First-principles data

At the PET-MAD-S 1.6 (machine-learned potential) level, Al4P3Bi (R3m) shows a c44 of 33.78 GPa, a Voigt-Reuss-Hill Poisson ratio ν_VRH of 0.275, a polycrystalline P-wave velocity of 5.648 km s⁻¹, a speed of sound (shear waves, polycrystal) of 3.144 km s⁻¹ and a θD from the mean sound velocity of 366.6 K.
At the SevenNet-0 (machine-learned potential) level, O₈SSb₆ (R3̄, rhombohedral) shows a c44 of 1.69 GPa, a highest Gamma-point phonon wavenumber of the calculated cell of 636.2 1/cm, a Voigt-Reuss-Hill Poisson ratio ν_VRH of 0.374, a polycrystalline P-wave velocity of 2.360 km s⁻¹, a speed of sound (shear waves, polycrystal) of 1.059 km s⁻¹ and a θD from the mean sound velocity of 134.3 K.
According to LDA, KSr2O6I (R-3) has a c44 of 11.74 GPa.
According to PET-OMAD-S (machine-learned potential), C₂N₄VZr₅ (P6̄m2, hexagonal) has a c44 of 99.95 GPa, a Voigt-Reuss-Hill Poisson ratio ν_VRH of 0.265, a polycrystalline P-wave velocity of 7.583 km s⁻¹, a speed of sound (shear waves, polycrystal) of 4.290 km s⁻¹ and a θD from the mean sound velocity of 629.6 K.
According to optPBE-vdW, BaO₆PRh (P312, trigonal) has a c44 of 36.90 GPa, a maximum local spin moment of 0.960 μ_B, a Voigt-Reuss-Hill Poisson ratio ν_VRH of 0.324, a polycrystalline P-wave velocity of 5.861 km s⁻¹, a speed of sound (shear waves, polycrystal) of 2.993 km s⁻¹ and a θD from the mean sound velocity of 416.4 K.
At the PET-OMAD-S (machine-learned potential) level, Pb₂S₃SeZn₂ (R3̄m, rhombohedral) shows a c44 of 38.16 GPa, a Voigt-Reuss-Hill Poisson ratio ν_VRH of 0.325, a polycrystalline P-wave velocity of 3.832 km s⁻¹, a speed of sound (shear waves, polycrystal) of 1.949 km s⁻¹ and a θD from the mean sound velocity of 236.3 K.
According to PET-OMAD-S (machine-learned potential), Al₂InZr (P4/mmm, tetragonal) has a c44 of 57.44 GPa, a Voigt-Reuss-Hill Poisson ratio ν_VRH of 0.309, a polycrystalline P-wave velocity of 5.089 km s⁻¹, a speed of sound (shear waves, polycrystal) of 2.676 km s⁻¹ and a θD from the mean sound velocity of 337.3 K.
According to PET-MAD-S 1.6+D3(BJ) (machine-learned potential), MgP₄Si₂Zn (I4̄, tetragonal) has a c44 of 59.97 GPa, a Voigt-Reuss-Hill Poisson ratio ν_VRH of 0.270, a polycrystalline P-wave velocity of 7.028 km s⁻¹, a speed of sound (shear waves, polycrystal) of 3.945 km s⁻¹ and a θD from the mean sound velocity of 484.1 K.
At the PET-OMat-S (machine-learned potential) level, HfNTa₂ (P4/nmm, tetragonal) shows a c44 of 89.55 GPa, a Voigt-Reuss-Hill Poisson ratio ν_VRH of 0.321, a polycrystalline P-wave velocity of 4.564 km s⁻¹, a speed of sound (shear waves, polycrystal) of 2.342 km s⁻¹ and a θD from the mean sound velocity of 315.2 K.
According to PET-OMat-S (machine-learned potential), AgGaPdPt (P4mm, tetragonal) has a c44 of 56.43 GPa, a Voigt-Reuss-Hill Poisson ratio ν_VRH of 0.351, a polycrystalline P-wave velocity of 3.989 km s⁻¹, a speed of sound (shear waves, polycrystal) of 1.913 km s⁻¹ and a θD from the mean sound velocity of 255.6 K.
According to SevenNet-0 (machine-learned potential), AgY₅ (P4/mmm, tetragonal) has a c44 of 5.32 GPa, a Voigt-Reuss-Hill Poisson ratio ν_VRH of 0.424, a polycrystalline P-wave velocity of 3.410 km s⁻¹, a speed of sound (shear waves, polycrystal) of 1.236 km s⁻¹ and a θD from the mean sound velocity of 134.5 K.
According to GGA-PBEsol, AlAuNi₂ (P4/mmm, tetragonal) has a c44 of 127.1 GPa, a direction-averaged ωp of 2.740 eV, an in-plane Drude plasma frequency of 2.475 eV, an intraband plasma frequency ωp (E ∥ c) of 3.203 eV, a mean ρ0 × λ over crystal directions of 29.88 10⁻¹⁶ Ω m² and an ab-plane ρ × λ of 34.48 10⁻¹⁶ Ω m².
At the MACE-MPA-0 (machine-learned potential) level, Cu₂Ga₂Zr (I4/mmm, tetragonal) shows a c44 of 56.45 GPa, a Voigt-Reuss-Hill Poisson ratio ν_VRH of 0.366, a polycrystalline P-wave velocity of 4.668 km s⁻¹, a speed of sound (shear waves, polycrystal) of 2.146 km s⁻¹ and a θD from the mean sound velocity of 287.0 K.
According to SevenNet-0 (machine-learned potential), CuIn₂Pd₅ (I4/mmm, tetragonal) has a c44 of 51.10 GPa, a Voigt-Reuss-Hill Poisson ratio ν_VRH of 0.382, a polycrystalline P-wave velocity of 4.178 km s⁻¹, a speed of sound (shear waves, polycrystal) of 1.827 km s⁻¹ and a θD from the mean sound velocity of 242.7 K.
According to rVV10, PtS₄Se₂Sn₂ (P3m1, trigonal) has a c44 of 11.88 GPa and a Voigt-Reuss-Hill Poisson ratio ν_VRH of 0.277.
According to PET-OMat-S (machine-learned potential), Ta2Ti2MoP5 (P-6m2) has a c44 of 143.1 GPa, a Voigt-Reuss-Hill Poisson ratio ν_VRH of 0.249, a polycrystalline P-wave velocity of 6.259 km s⁻¹, a speed of sound (shear waves, polycrystal) of 3.620 km s⁻¹ and a θD from the mean sound velocity of 480.4 K.
At the PET-OMAD-S (machine-learned potential) level, ordered In₀.₂₅Al₀.₇₅Sb (P4̄m2, tetragonal) shows a c44 of 33.77 GPa, a Voigt-Reuss-Hill Poisson ratio ν_VRH of 0.270, an empirical Vickers hardness estimate of 3.990 GPa, a polycrystalline P-wave velocity of 4.242 km s⁻¹, a speed of sound (shear waves, polycrystal) of 2.380 km s⁻¹ and a θD from the mean sound velocity of 252.7 K.
According to PET-MAD-S 1.6 (machine-learned potential), BiZr₂ (I4/mmm, tetragonal) has a c44 of 22.44 GPa, a Voigt-Reuss-Hill Poisson ratio ν_VRH of 0.357, a polycrystalline P-wave velocity of 3.736 km s⁻¹, a speed of sound (shear waves, polycrystal) of 1.760 km s⁻¹ and a θD from the mean sound velocity of 204.3 K.
According to PET-MAD-S 1.6 (machine-learned potential), V2In2N (R-3m) has a c44 of 62.70 GPa, a Voigt-Reuss-Hill Poisson ratio ν_VRH of 0.287, a polycrystalline P-wave velocity of 4.961 km s⁻¹, a speed of sound (shear waves, polycrystal) of 2.709 km s⁻¹ and a θD from the mean sound velocity of 360.5 K.
According to LDA, CdPtNiPb (F-43m) has a c44 of 34.02 GPa and a Voigt-Reuss-Hill Poisson ratio ν_VRH of 0.436.
According to GGA-PBEsol, Ag₂HgSiTe₄ (I4̄2m, tetragonal) has a c44 of 21.20 GPa, a Voigt-Reuss-Hill Poisson ratio ν_VRH of 0.363, a polycrystalline P-wave velocity of 3.234 km s⁻¹, a speed of sound (shear waves, polycrystal) of 1.499 km s⁻¹ and a θD from the mean sound velocity of 160.7 K.
At the PET-MAD-S 1.6 (machine-learned potential) level, ScIrPtSn (I-4m2) shows a c44 of 66.23 GPa, a Voigt-Reuss-Hill Poisson ratio ν_VRH of 0.327, a polycrystalline P-wave velocity of 4.314 km s⁻¹, a speed of sound (shear waves, polycrystal) of 2.188 km s⁻¹ and a θD from the mean sound velocity of 284.2 K.
According to PET-OMAD-S (machine-learned potential), Al₃Ge₂Mg₃Pt (P6̄2m, hexagonal) has a c44 of 46.61 GPa, a Voigt-Reuss-Hill Poisson ratio ν_VRH of 0.278, a polycrystalline P-wave velocity of 5.151 km s⁻¹, a speed of sound (shear waves, polycrystal) of 2.858 km s⁻¹ and a θD from the mean sound velocity of 365.5 K.
According to MACE-MPA-0 (machine-learned potential), HfTiAg (P4/nmm) has a c44 of 67.45 GPa, a Voigt-Reuss-Hill Poisson ratio ν_VRH of 0.328, a polycrystalline P-wave velocity of 4.135 km s⁻¹, a speed of sound (shear waves, polycrystal) of 2.090 km s⁻¹ and a θD from the mean sound velocity of 261.6 K.